Simulation summary

Formula; Space group; Case; Method; Result
Mg2SeS; Pna21; -; DFT (r2SCAN); largest principal value of the r2SCAN BTE lattice thermal conductivity tensor at 300 K 12.13 W m⁻¹ K⁻¹
CdV2O6; #12; temperature: 300; DFT (r2SCAN); "largest principal value of the r2SCAN BTE lattice thermal conductivity tensor at 300 K 6.22 W m⁻¹ K⁻¹; Tr(κ_L)/3 of the isotopically pure material at 300 K (BTE, r2SCAN functional) 3.75 W m⁻¹ K⁻¹; τ_4ph⁻¹/τ_tot⁻¹ for heat-carrying modes (r2SCAN-BTE, T = 300 K) 18.9 %; cutoff MFP giving half of the total lattice thermal conductivity at 300 K by the BTE with the r2SCAN meta-GGA 7.5 nm; κ_ph,a (300 K, r2SCAN BTE) 2.10 W m⁻¹ K⁻¹; lattice thermal cond. κ_latt ∥ b (T = 300 K, r2SCAN, Boltzmann eq.) 6.22 W m⁻¹ K⁻¹"
BaAs2O6; P-31m; temperature: 300; DFT (r2SCAN); "largest principal value of the r2SCAN BTE lattice thermal conductivity tensor at 300 K 13.90 W m⁻¹ K⁻¹; Tr(κ_L)/3 of the isotopically pure material at 300 K (BTE, r2SCAN functional) 11.11 W m⁻¹ K⁻¹; τ_4ph⁻¹/τ_tot⁻¹ for heat-carrying modes (r2SCAN-BTE, T = 300 K) 4.3 %; cutoff MFP giving half of the total lattice thermal conductivity at 300 K by the BTE with the r2SCAN meta-GGA 20.9 nm; κ_ph,a (300 K, r2SCAN BTE) 13.90 W m⁻¹ K⁻¹; lattice thermal cond. κ_latt ∥ b (T = 300 K, r2SCAN, Boltzmann eq.) 13.90 W m⁻¹ K⁻¹"
Zn2Pt2SnO8; #58; temperature: 300; DFT (r2SCAN); "largest principal value of the r2SCAN BTE lattice thermal conductivity tensor at 300 K 29.10 W m⁻¹ K⁻¹; Tr(κ_L)/3 of the isotopically pure material at 300 K (BTE, r2SCAN functional) 16.04 W m⁻¹ K⁻¹; τ_4ph⁻¹/τ_tot⁻¹ for heat-carrying modes (r2SCAN-BTE, T = 300 K) 9.0 %; cutoff MFP giving half of the total lattice thermal conductivity at 300 K by the BTE with the r2SCAN meta-GGA 95.6 nm; κ_ph,a (300 K, r2SCAN BTE) 7.64 W m⁻¹ K⁻¹; lattice thermal cond. κ_latt ∥ b (T = 300 K, r2SCAN, Boltzmann eq.) 10.47 W m⁻¹ K⁻¹"
In5As3S3; #25; -; r2SCAN+rVV10; largest principal value of the r2SCAN BTE lattice thermal conductivity tensor at 300 K 6.33 W m⁻¹ K⁻¹
RhBO3; #167; temperature: 300, grain: 20; DFT (r2SCAN); "largest principal value of the r2SCAN BTE lattice thermal conductivity tensor at 300 K 65.74 W m⁻¹ K⁻¹; Tr(κ_L)/3 of the isotopically pure material at 300 K (BTE, r2SCAN functional) 63.59 W m⁻¹ K⁻¹; τ_4ph⁻¹/τ_tot⁻¹ for heat-carrying modes (r2SCAN-BTE, T = 300 K) 2.9 %; cutoff MFP giving half of the total lattice thermal conductivity at 300 K by the BTE with the r2SCAN meta-GGA 153.7 nm; κ_ph,a (300 K, r2SCAN BTE) 65.74 W m⁻¹ K⁻¹; lattice thermal cond. κ_latt ∥ b (T = 300 K, r2SCAN, Boltzmann eq.) 65.74 W m⁻¹ K⁻¹"
Cu2ZnGe5P8; #5; temperature: 300; r2SCAN+rVV10; "largest principal value of the r2SCAN BTE lattice thermal conductivity tensor at 300 K 37.94 W m⁻¹ K⁻¹; Tr(κ_L)/3 of the isotopically pure material at 300 K (BTE, r2SCAN functional) 39.96 W m⁻¹ K⁻¹; τ_4ph⁻¹/τ_tot⁻¹ for heat-carrying modes (r2SCAN-BTE, T = 300 K) 9.2 %; cutoff MFP giving half of the total lattice thermal conductivity at 300 K by the BTE with the r2SCAN meta-GGA 350.5 nm; κ_ph,a (300 K, r2SCAN BTE) 37.83 W m⁻¹ K⁻¹; lattice thermal cond. κ_latt ∥ b (T = 300 K, r2SCAN, Boltzmann eq.) 34.81 W m⁻¹ K⁻¹"
CdIn2SnP4; I-42m; temperature: 300; r2SCAN+rVV10; "largest principal value of the r2SCAN BTE lattice thermal conductivity tensor at 300 K 26.59 W m⁻¹ K⁻¹; Tr(κ_L)/3 of the isotopically pure material at 300 K (BTE, r2SCAN functional) 27.52 W m⁻¹ K⁻¹; 4-phonon to total scattering rate ratio τ_4ph⁻¹/τ_tot⁻¹ for heat-carrying modes at 300 K (r2SCAN with dispersion correction) 19 %; cutoff MFP giving half of the total lattice thermal conductivity at 300 K by the BTE with the r2SCAN meta-GGA 464.1 nm; κ_ph,a (300 K, r2SCAN BTE) 26.59 W m⁻¹ K⁻¹; lattice thermal cond. κ_latt ∥ b (T = 300 K, r2SCAN, Boltzmann eq.) 26.59 W m⁻¹ K⁻¹"
Be2B2O5; #36; temperature: 300; DFT (r2SCAN); "largest principal value of the r2SCAN BTE lattice thermal conductivity tensor at 300 K 87.87 W m⁻¹ K⁻¹; Tr(κ_L)/3 of the isotopically pure material at 300 K (BTE, r2SCAN functional) 65.25 W m⁻¹ K⁻¹; τ_4ph⁻¹/τ_tot⁻¹ for heat-carrying modes (r2SCAN-BTE, T = 300 K) 2.0 %; cutoff MFP giving half of the total lattice thermal conductivity at 300 K by the BTE with the r2SCAN meta-GGA 133.2 nm; κ_ph,a (300 K, r2SCAN BTE) 44.22 W m⁻¹ K⁻¹; lattice thermal cond. κ_latt ∥ b (T = 300 K, r2SCAN, Boltzmann eq.) 61.24 W m⁻¹ K⁻¹"
Cs2Ba4Zn5Sn29; #146; temperature: 300; r2SCAN+rVV10; "largest principal value of the r2SCAN BTE lattice thermal conductivity tensor at 300 K 0.56 W m⁻¹ K⁻¹; Tr(κ_L)/3 of the isotopically pure material at 300 K (BTE, r2SCAN functional) 0.55 W m⁻¹ K⁻¹; τ_4ph⁻¹/τ_tot⁻¹ for heat-carrying modes (r2SCAN-BTE, T = 300 K) 19.0 %; cutoff MFP giving half of the total lattice thermal conductivity at 300 K by the BTE with the r2SCAN meta-GGA 13.2 nm; κ_ph,a (300 K, r2SCAN BTE) 0.56 W m⁻¹ K⁻¹; lattice thermal cond. κ_latt ∥ b (T = 300 K, r2SCAN, Boltzmann eq.) 0.56 W m⁻¹ K⁻¹"
MgBe2S3; #36; temperature: 300; r2SCAN+rVV10; "largest principal value of the r2SCAN BTE lattice thermal conductivity tensor at 300 K 26.57 W m⁻¹ K⁻¹; Tr(κ_L)/3 of the isotopically pure material at 300 K (BTE, r2SCAN functional) 25.94 W m⁻¹ K⁻¹; τ_4ph⁻¹/τ_tot⁻¹ for heat-carrying modes (r2SCAN-BTE, T = 300 K) 5.4 %; cutoff MFP giving half of the total lattice thermal conductivity at 300 K by the BTE with the r2SCAN meta-GGA 191.1 nm; κ_ph,a (300 K, r2SCAN BTE) 23.53 W m⁻¹ K⁻¹; lattice thermal cond. κ_latt ∥ b (T = 300 K, r2SCAN, Boltzmann eq.) 26.57 W m⁻¹ K⁻¹"
SnGe2Si; I-42d; -; DFT (r2SCAN); largest principal value of the r2SCAN BTE lattice thermal conductivity tensor at 300 K 30.38 W m⁻¹ K⁻¹
BaHg2As2; #141; temperature: 300; DFT (r2SCAN); "largest principal value of the r2SCAN BTE lattice thermal conductivity tensor at 300 K 2.38 W m⁻¹ K⁻¹; Tr(κ_L)/3 of the isotopically pure material at 300 K (BTE, r2SCAN functional) 1.95 W m⁻¹ K⁻¹; τ_4ph⁻¹/τ_tot⁻¹ for heat-carrying modes (r2SCAN-BTE, T = 300 K) 16.9 %; cutoff MFP giving half of the total lattice thermal conductivity at 300 K by the BTE with the r2SCAN meta-GGA 21.3 nm; κ_ph,a (300 K, r2SCAN BTE) 2.38 W m⁻¹ K⁻¹; lattice thermal cond. κ_latt ∥ b (T = 300 K, r2SCAN, Boltzmann eq.) 2.38 W m⁻¹ K⁻¹"
BaSr2Nb4O8Te; #11; temperature: 300; DFT (r2SCAN); "largest principal value of the r2SCAN BTE lattice thermal conductivity tensor at 300 K 11.32 W m⁻¹ K⁻¹; Tr(κ_L)/3 of the isotopically pure material at 300 K (BTE, r2SCAN functional) 8.03 W m⁻¹ K⁻¹; τ_4ph⁻¹/τ_tot⁻¹ for heat-carrying modes (r2SCAN-BTE, T = 300 K) 4.9 %; cutoff MFP giving half of the total lattice thermal conductivity at 300 K by the BTE with the r2SCAN meta-GGA 20.2 nm; κ_ph,a (300 K, r2SCAN BTE) 11.32 W m⁻¹ K⁻¹; lattice thermal cond. κ_latt ∥ b (T = 300 K, r2SCAN, Boltzmann eq.) 11.23 W m⁻¹ K⁻¹"
AlSi2C2N; P3m1; temperature: 300, grain: 20; r2SCAN+rVV10; "largest principal value of the r2SCAN BTE lattice thermal conductivity tensor at 300 K 274.23 W m⁻¹ K⁻¹; Tr(κ_L)/3 of the isotopically pure material at 300 K (BTE, r2SCAN functional) 259.13 W m⁻¹ K⁻¹; τ_4ph⁻¹/τ_tot⁻¹ for heat-carrying modes (r2SCAN-BTE, T = 300 K) 1.4 %; cutoff MFP giving half of the total lattice thermal conductivity at 300 K by the BTE with the r2SCAN meta-GGA 210.9 nm; κ_ph,a (300 K, r2SCAN BTE) 274.23 W m⁻¹ K⁻¹; lattice thermal cond. κ_latt ∥ b (T = 300 K, r2SCAN, Boltzmann eq.) 274.23 W m⁻¹ K⁻¹"
CaAs2O6; #162; temperature: 300; DFT (r2SCAN); "largest principal value of the r2SCAN BTE lattice thermal conductivity tensor at 300 K 21.83 W m⁻¹ K⁻¹; Tr(κ_L)/3 of the isotopically pure material at 300 K (BTE, r2SCAN functional) 17.30 W m⁻¹ K⁻¹; τ_4ph⁻¹/τ_tot⁻¹ for heat-carrying modes (r2SCAN-BTE, T = 300 K) 3.1 %; cutoff MFP giving half of the total lattice thermal conductivity at 300 K by the BTE with the r2SCAN meta-GGA 35.4 nm; κ_ph,a (300 K, r2SCAN BTE) 21.83 W m⁻¹ K⁻¹; lattice thermal cond. κ_latt ∥ b (T = 300 K, r2SCAN, Boltzmann eq.) 21.83 W m⁻¹ K⁻¹"